DFT results

crystal	space group	system	method	remark	result
SiGe	P3m1	at 1 GPa	PET-OMat-S (machine-learned potential)	-	atomic volume 21.7 Å³/atom
CrMoO6	-	sheet, +0.5% biaxial strain in its plane	rSCAN	doubtful	electron affinity χ 7.71 eV
LiNiGaCl6	P-31c	-	DFT-PBEsol	not the ground state	net spin moment 0.22 μ_B/atom
B20 RuSi	-	-	SevenNet-0 (machine-learned potential)	-	atomic volume 13.0 Å³/atom
Sn2Si3Ge5	R3m	+4.5% shear strain between [010] and [001]	DFT-PBEsol	-	total energy per atom referenced to zero strain 6.154 meV atom⁻¹; shear stress 1.829 GPa
CoAl2	Cmmm	-	DFT (LDA)	without LO-TO splitting	maximum zone-center phonon frequency (no LO-TO splitting) 479 cm⁻¹
Ge5Si9	R3m	-	GFN1-xTB (tight binding)	-	atomic volume 22.8 Å³/atom
Cd2HgZn2S5	Cm	-0.5% uniaxial strain along [010]	DFT-PBE	-	calculated bandgap 0.89 eV
K2PbSnBr6	P4/m	at 4 GPa	DFT (LDA)	-	atomic volume 30.8 Å³/atom
YSc2N3	P-3m1	-2% uniaxial strain along [0001]	DFT-r2SCAN	-	total energy per atom referenced to zero strain 5.859 meV atom⁻¹; axial stress under uniaxial loading (tensile positive) -7.483 GPa
TiSiC2	P63mc	-3% biaxial strain in the (0001) plane, other dimensions held	PET-MAD-S 1.6 (machine-learned potential)	-	total energy per atom referenced to zero strain 31.07 meV atom⁻¹; average of the two in-plane principal stresses (tension taken as positive) -14.74 GPa
HfZrN2	P4/mmm	at 3 GPa	RPBE	-	atomic volume 11.9 Å³/atom
matlockite-type BaFCl	P4/nmm	on the lattice of BaFBr	CHGNet 0.3.0 (machine-learned potential)	without LO-TO splitting	maximum zone-center phonon frequency (no LO-TO splitting) 212 cm⁻¹
CuHg3	P63/mmc	-	DFT-PBEsol	-	atomic volume 19.2 Å³/atom
Ag3LiS2	Ibam	+0.75% uniaxial strain along [100]	DFT-PBEsol	-	atomic volume 20.7 Å³/atom
TaVS5	Pm	at 1.5 GPa	DFT-PBEsol	-	calculated bandgap 0.00 eV
SrPd2AsGe	I4mm	-	DFT-r2SCAN	-	formation enthalpy -0.81 eV atom⁻¹
TiTaGeSi3	C222	-	PET-OMat-S (machine-learned potential)	-	Voigt–Reuss–Hill shear modulus 107.7 GPa; Young's modulus (Voigt–Reuss–Hill average) 261.4 GPa; Hill-averaged Poisson ratio 0.214; polycrystalline longitudinal sound velocity 6.432 km s⁻¹; polycrystalline transverse sound velocity 3.879 km s⁻¹; Debye temperature from elastic constants 518.7 K
AgCuPdSn	R3m	at 3 GPa	DFT-PBEsol	-	atomic volume 15.6 Å³/atom
Ti2SSe2Te	P3m1	+3% biaxial strain in the (0001) plane	rev-vdW-DF2	-	lattice constant a 3.587 angstrom; lattice constant c 12.60 angstrom; density ρ 4.891 g/cm3; avg. NN distance rNN 2.585 angstrom; d_min(Te–first shell) 2.816 angstrom; maximum first-shell Te–neighbour separation r_max 2.816 angstrom
Sc8P3I3	C2/m	-	SevenNet-0 (machine-learned potential)	-	lowest Γ-point phonon frequency excluding acoustic modes (imaginary reported as negative) 50.73 cm⁻¹
SnHfSiO6	P2	+3% uniaxial strain along [010], other dimensions held	DFT-PBEsol	-	calculated direct gap Eg,dir 3.447 eV
RuCoAl2	Fm-3m	-	DFT-PBE	-	DOS near EF (about ±0.2 eV) 0.527 states/eV per atom; avg. Fermi velocity vF 4.596 10⁵ m/s
GaB3N2P2	Pmm2	-	MACE-MPA-0+D3(BJ) (machine-learned potential)	-	lowest Γ-point phonon frequency excluding acoustic modes (imaginary reported as negative) -135.6 cm⁻¹